First-principles data

Compound; Symmetry; Method; Effective density of states for holes at T = 300 K [per cm³]; Energy offset ΔE to the next same-spin valence band [eV]; E_VBM − E_VBM(opposite spin) [eV]
CsLaNiBr6; #149; r²SCAN+U+rVV10; 5.5e+20; 0.00; 0.14